Calculated properties

| crystal | system | theory | remark | quadrupole coupling C_Q of ¹⁷O [MHz] |
|---|---|---|---|---|
| a-InGaZnO4 at a low density of 4.75 g/cm³ | O atom (bonded to 3 In and 1 Zn; 3.59 Å from the defect) at interstitial H (charge -1; as a hydroxyl; nearest metals Ga at 2.5 Å, Zn at 2.5 Å, Ga at 2.9 Å, Zn at 2.9 Å and Zn at 3.2 Å) | LAK on r²SCAN geometries | such values missed their lab check; a learned potential made the glass; metals trap two of the electrons, and in HSE06 such forms are almost never as stable as charge +1; includes a lasting rearrangement of the glass; the sign means little, as η is near 1 | -2.89 |